Computed values

Ca3Sn2O7 (space group No. 139) / DFT-PBEsol / CBM effective mass 0.34 mₑ
SrCu2O3 (space group Cmmm), +3.6% shear strain between [001] and [010] / vdW-DF / D(E) averaged from about 0.2 eV below to about 0.2 eV above EF 0.315 states/eV per atom
Sr2Pt3CuSn4 (space group P-4m2) / PET-OMat-S (machine-learned potential) / lowest zone-center optical phonon frequency (negative if imaginary) -38.00 1/cm
Mg2ZnAl (space group No. 1) / DFT (LDA) / D(E) averaged from about 0.4 eV below to about 0.4 eV above EF 0.332 states/eV per atom
CH3N3O2S (space group P-1) / r2SCAN+D3(BJ) / formation enthalpy -0.22 eV atom⁻¹
Cs2Sr2PAs (space group P4mm) / DFT-r2SCAN / formation enthalpy -0.96 eV atom⁻¹
Ga2SeS (space group No. 160), under biaxial strain of +2% in the (0001) plane / PET-OMat-S+D3(BJ) (machine-learned potential) / E(ε) − E(0) 6.795 meV/atom / mean in-plane normal stress in the tension-positive convention 2.264 GPa
Ag4Au4Al (space group No. 8), under biaxial strain of -1% in the (001) plane / DFT-r2SCAN / longest Ag bond length in the first coordination shell 2.982 Å / relative change in the (001) interplanar spacing 1.652 %
Hg6Zn4Se2TeS7 (space group No. 6), in the Cd6Zn4Se2TeS7 lattice / DFT-r2SCAN / average nearest-neighbour interatomic distance 2.448 Å / average of the 4 shortest interatomic distances from the Hg site 2.595 Å
CoNi3Ge2Si2 (space group Pm) / DFT-r2SCAN / formation enthalpy -0.34 eV atom⁻¹
Ni2HfGe2 (space group I4/mmm) / rVV10 / D(E) averaged from about 0.2 eV below to about 0.2 eV above EF 0.580 states/eV per atom
neodymium cuprate (space group No. 139) / MACE-MPA-0 (machine-learned potential) / K0 136 GPa
TlSbP2S6 (space group No. 4) / PET-MAD-S 1.6 (machine-learned potential) / formation enthalpy -0.42 eV atom⁻¹
VCrCo6 (space group No. 187) / DFT-PBEsol / K0 288 GPa
Pb3SnTe4 (space group No. 12), under biaxial strain of +1% in the (001) plane / GFN1-xTB (tight binding) / volume per atom 29.0 Å³/atom
TaNbBi2P2 (space group No. 6) / DFT-PBEsol / formation enthalpy -0.20 eV atom⁻¹